Co3Ni2Al5 (P4/mmm) | DFT (PBEsol) | E_form -0.64 eV atom⁻¹